DFT results

## Ia-3 phase of In$_{2}$O$_{3}$ with selenium incorporated at 1.04% of its oxygen sites (4.8×10²⁰ dopants per cm³), non-SOC calculation, ordered array of neutral impurities, host at its undoped r2SCAN lattice constants
r2SCAN results
remark: not checked against measurements
calculated band center of the lowest impurity band in the band gap, measured from the valence band maximum: 0.30 eV
calculated minimum energy of the lowest impurity band in the band gap, measured from the valence band maximum: 0.18 eV
calculated upper edge of the lowest in-gap impurity band above the VBM: 0.43 eV
filling of the lowest impurity band in the gap: 100 %
Se-projected weight of the lowest gap impurity band: 25 %
fraction on the neighbours of Se of the lowest impurity band in the gap: 8 %

## Os-substituted 2H-MoS$_{2}$ (P63/mmc, 4.17% of Mo replaced, N_Os = 7.7×10²⁰ cm⁻³), layered bulk, q = 0 dopants in a periodic supercell, cell fixed at the host r2SCAN+rVV10 lattice, dopant site mm2, spin-orbit coupling not included
TASK on r²SCAN+rVV10 geometries results
remark: not checked against measurements
calculated band center of the lowest impurity band in the band gap, measured from the valence band maximum: 0.43 eV
calculated minimum energy of the lowest impurity band in the band gap, measured from the valence band maximum: 0.29 eV
calculated upper edge of the lowest in-gap impurity band above the VBM: 0.50 eV
filling of the lowest impurity band in the gap: 100 %
Os-projected weight of the lowest gap impurity band: 25 %
fraction on the neighbours of Os of the lowest impurity band in the gap: 12 %